DFT results

compound & space group & system & theory & remark & result \\
\hline
Σ77 (645)[11-2] symmetric tilt grain boundary in fcc Al & - & - & r²SCAN & not checked against measurements & work of separation 1.46 J/m² \\
a-SiO$_2$ functionalized with OH at 4.1 groups/nm² & - & Ru atom (in a molecule with no bond to the surface; bonded to 10 C) of intact adsorbed (benzene)(1,3-cyclohexadiene)ruthenium, surface concentration Γ = 0.69 nm⁻² & PBEsol ΔSCF on r2SCAN+rVV10 geometries & its lab check passed, but had no case like this; one small patch, and a learned potential made the glass; the surface is metastable, as it has a lower form; its calibration, in a metal, may not carry over; less sure for a transition metal in a compound & core-level Ru 3d5/2 binding energy (from the vacuum level of the adsorbate-free surface, calibrated to one measured line) 285.50 eV \\
single Ru atom adsorbed at an A-type, square-microfaceted step of Pt(111) & - & - & RPBE & the same calculation in r2SCAN+rVV10 missed its lab check on barriers; the adatom is metastable, as it's lower once it enters or rearranges the surface & hopping barrier on the upper terrace 0.187 eV; hopping barrier along the step's foot 0.852 eV; barrier for descending the step by a hop, from its upper edge 0.498 eV; Ehrlich-Schwoebel barrier by a hop (descent saddle less terrace saddle) 0.104 eV; barrier for descending the step by exchange, from its upper edge 0.152 eV; Ehrlich-Schwoebel barrier by exchange (descent saddle less terrace saddle) -0.242 eV \\
AlMe2Cl-adsorbed Si(111) slab with one Cl atom on each top Si atom & - & molecular adsorbate, areal density 0.87 nm⁻² & RPBE-D3//r2SCAN+rVV10 & not checked against measurements & adsorption energy (against half a free [AlMe2Cl]2 molecule) 0.24 eV \\
alpha-gallium mononitride & - & Ga$_{\mathrm{N}}$, charge +2, spin 1, about C3v symmetry, nucleus: N with 4 Ga at 1.92 to 1.95 Å, 6.41 Å from the atom with the most spin, mean of 6 alike & HSE06 & the sign means little, as η is near 1 & quadrupole coupling eQVzz/h of ¹⁴N -0.17 MHz; field-gradient asymmetry η 0.92 \\
the reaction PtCl2(CO)2* + H* → PtCl(CO)2* + HCl* on Si-terminated PtSi(011) (axes b < a < c) & - & - & harmonic transition-state theory on RPBE//rev-vdW-DF2 & a bond is so stretched that an adsorbate may be little more than its pieces; further bonds break past the saddle & log10 of the backward rate constant in s⁻¹ (300 °C, per site at unit coverages) 8.2 \\
pristine W(110) & - & reaction MoCl5 → MoCl4* + Cl* at a full inhibitor layer of diethyl disulfide (bound by Et2S2 → 2 C2H5S*; 2.7 per nm²), less one molecule per cell,, supercell area 1.48 nm², p$_{gas}$ = 10 Pa & transition-state theory on optB88-vdW//r2SCAN+rVV10 & not checked against measurements; from a constrained structure, not a true saddle; the inhibitors move aside, over an unknown barrier; the product can fall back, so it assumes a further step that takes 1 s; with estimated vibrations & log10 of the net rate per site in s⁻¹, ignoring competing reactions (250 °C) -4.5; log10 of the net rate per site in s⁻¹, ignoring competing reactions (400 °C) -3.3; log10 of the net rate per site in s⁻¹, ignoring competing reactions (550 °C) -2.5 \\
clean a-Al$_2$O$_3$ slab & - & reaction HfCl4 → HfCl3* + Cl* (dissociative adsorption), calculated in a cell of 1.11 square nanometers & r2SCAN+rVV10 & one patch of a glass that a learned potential made & zero-point correction to the activation barrier (from the adsorbed state) 0.01 eV; zero-point correction to the transition-state energy (relative to the separated reactants) 0.03 eV; zero-point correction to the adsorption energy before reaction 0.02 eV; zero-point correction to the reaction energy (from the separated reactants to the product) 0.03 eV \\
the aqueous cleavage of the Ga-As bond of Ga(OH)2(H2O)-AsH2 (a cluster model of GaAs) by OH⁻ & - & 2 further explicit waters, etchant at 1 mol/L, hydrolysis & r2SCAN-D4/SMD//B3LYP-D4 & this method missed its lab check; the metal has fewer neighbors than in many solids, so may react far more easily than its film; the metal may hold too few waters; ωB97M-V's barriers on metals are below measured ones & Gibbs energy barrier at 25 °C (largest rise from the reactants or any minimum reached first) 87.9 kJ/mol; log10 of the Eyring rate per bond in s⁻¹ (25 °C, 1 mol/L of etchant) -2.6 \\
amorphous HfO$_2$ with 6.7 OH per 100 Å² of surface & - & reaction SiMe2(tBu)(NMe2) → SiMe2(tBu)* + NMe2* (with further changes of bonds; SiMe2(tBu)(NMe2) = (tert-butyl)(dimethylamino)dimethylsilane), cell footprint 1.19 nm² & ωB97M-V//r2SCAN+rVV10 & r2SCAN+rVV10 missed its lab check on barriers; a lower path may exist; one patch of a glass that a learned potential made & activation barrier (from the adsorbed state) 2.09 eV; transition-state energy (relative to the separated reactants) 0.86 eV \\
the reaction Co(CH3N(CH3)CH2CHN(CH3)CH3)Cl2* → CoCl2* + CH3N(CH3)CH2CHN(CH3)CH3* on Al/Co-terminated CoAl(110) & - & - & optB88-vdW//rev-vdW-DF2 & the same calculation in rev-vdW-DF2 missed its lab check; the barrier may be far too high, as the path may not begin at the reactant's lowest pose & activation barrier from the adsorbed reactant 0.97 eV \\
bond cleavage in SiF$_3$CH$_3$* yielding CH$_3$* and SiF$_3$* on a hexagonal MoSi$_2$(10$\bar{1}$1) surface terminated by Si atoms & - & - & optB88-vdW//rev-vdW-DF2 & not checked against measurements & reaction energy (each species adsorbed separately) -0.17 eV \\
elimination of a neutral H atom from the gas-phase CF$_3$CH$_2$CHF$_2$⁺ cation, with rearrangement of the resulting CHF$_2$CHCF$_3$⁺ & - & parent molecule: 1,1,1,3,3-pentafluoropropane & ωB97M-V//ωB97X-D3(BJ) & not checked against measurements; the ion is at best metastable & dissociation energy at 0 K 1.46 eV \\
F-for-O substitution in amorphous In-Ga oxide with 3 In to every 1 Ga & - & where the host O had one 1.91 Å bond to Ga and three bonds to In of 2.20, 2.21 and 2.33 Å & HISS & a learned potential made the glass; not checked against measurements; one site in one model & transition level below conduction band (+1/-1) -0.44 eV \\
amorphous In-Zn oxide (In:Zn = 1:2) & - & O atom (bonded to 2 In and 2 Zn; 3.07 Å from the defect) (the higher in coupling of 2 such) at interstitial H (charge -1; as a hydroxyl; nearest metals Zn at 2.4 Å, In at 2.4 Å, In at 2.8 Å, Zn at 3.0 Å and In at 3.0 Å) & LAK on r2SCAN geometries & such values missed their lab check; a learned potential made the glass; it may ionize in a larger cell; metals trap two of the electrons, and in HSE06 such forms are almost never as stable as charge +1 & quadrupole coupling C_Q of ¹⁷O 2.31 MHz \\
YNi$_4$Si & Cmmm & a < b setting & r2SCAN + Boltzmann transport & this method missed its lab check & phonon-limited resistivity at 373 K (along a) 24.8 μΩ cm; phonon-limited resistivity at 373 K (along b) 15.4 μΩ cm; phonon-limited resistivity at 373 K (along c) 19.5 μΩ cm; phonon-limited resistivity at 373 K (averaged over directions) 19.1 μΩ cm \\
reaction Mo(CH2CHCH2)Cp(CO)2* → Mo(cyclo[CCHCHCHCH])(CH2CHCH2)(CO)2* + H* on Mo(110) precovered with 1.7 (Cp) per nm² & - & 1.75 nm² of surface per periodic cell & r2SCAN+rVV10//rev-vdW-DF2 & the same calculation in rev-vdW-DF2 missed its lab check on clean surfaces' barriers; an adsorbed state may be short-lived & activation barrier from the adsorbed reactant 1.24 eV \\
an isolated pair of neutral Cl and Kr atoms & - & lowest electronic state found, classical scattering by the repulsive part of the potential, by centre-of-mass energy & scalar-relativistic PBE0 & not checked against measurements & momentum-transfer cross section (at 100 eV) 4.09 Å²; momentum-transfer cross section (at 300 eV) 2.39 Å²; momentum-transfer cross section (at 1000 eV) 1.14 Å²; momentum-transfer cross section (at 3000 eV) 0.543 Å² \\
wurtzite Al$_{0.67}$Sc$_{0.33}$N alloyed with Mg and Hf at 2.08% and 2.08% of the cation sites, respectively & - & zero stress, single Al$_{30}$Sc$_{16}$HfMgN$_{48}$ SQS, homogeneous polarization switching via the nonpolar h-BN-like phase & PBEsol & not checked against measurements & switching barrier 41.6 meV per formula unit; energy of the reversed state relative to the start, with the dopants left in place 4.5 meV per formula unit; spontaneous polarization (half the charge switched along c) 104.5 μC/cm² \\
reaction Co(CH3N(CH3)CH2CHN(CH3)CH3)Cl* → Co(CH3N(CH3)CH2CHN(CH3)CH3)* + Cl* on Co(0001) & - & - & rev-vdW-DF2 & this method missed its lab check & activation barrier from the adsorbed reactant 0.10 eV \\
otherwise H-passivated Ge(110) surface & - & reaction SiH3* + H* → SiH2* + H2(g) (elimination from an adsorbed fragment; the group's H leaves with the other site's H) at two bonded surface atoms (Ge-SiH3 and Ge-H), cell cross-section 1.36 nm² parallel to the surface & rev-vdW-DF2//r2SCAN+rVV10 & not checked against measurements; other bonds change too & reverse barrier (from the adsorbed products) 0.77 eV \\
CrO$_2$Cl$_2$ + H$_2$ → Cr(OH)$_2$Cl$_2$ (addition, gas phase) & - & - & ωB97M-V//ωB97X-D3(BJ) & not checked against measurements & reaction enthalpy at 298 K -274.2 kJ/mol; Gibbs energy of reaction at 100 °C and 1 bar -241.9 kJ/mol; Gibbs energy of reaction at 200 °C and 1 bar -233.1 kJ/mol; Gibbs energy of reaction at 300 °C and 1 bar -224.4 kJ/mol; Gibbs energy of reaction at 400 °C and 1 bar -215.7 kJ/mol \\
the gas-phase reaction [NbBr5]2 → 2 NbBr5 & - & - & ωB97M-V//PBE0-D3(BJ) & not checked against measurements & dissociation enthalpy at 298 K 53.7 kJ/mol; Gibbs energy of reaction at 298 K and 1 bar -4 kJ/mol; Gibbs energy of reaction at 500 K and 1 bar -47 kJ/mol; Gibbs energy of reaction at 700 K and 1 bar -90 kJ/mol \\
the reaction Ti(HBr)(NH)Br2* → Ti(NH)Br2* + HBr* on N/Ti-terminated TiN(100) & - & - & rev-vdW-DF2 & freeing the products takes more than this barrier; a reactant or product has no intact minimum & Ti-Br distance in the transition state (breaking bond) 3.83 Å; magnitude of the transition state's imaginary frequency (rigid slab) 26 cm-1; net Bader charge on the adsorbate in the transition state -0.54 e; zero-point correction to the forward barrier 0.01 eV \\